## TaCs4AsS3 [P2_1]
HSE06+D3 results
magnetic moment per atom: 0.00 μ_B/atom

## Ti2Ba2Si3O12 [P2_13]
r²SCAN results
magnetic moment per atom: 0.00 μ_B/atom